{"formula": "interstitial H near the interface of SiO2 on relaxed Si0.25Ge0.75(001)", "case": "1.2 Å from interface 2 in a-SiO2, bonded to 1 Ge for q = +1 and to 1 Si for q = -1", "xc": "TASK", "remark": "one site in one model; a metastable level in HSE06; its rebonding leaves an atom further out short of a bond; its depth differs with its charge; the same calculation in HSE06 missed its lab check", "Fermi level position above the Si0.25Ge0.75 VBM where the stable charge state changes between 0 and -1 [eV]": 0.03}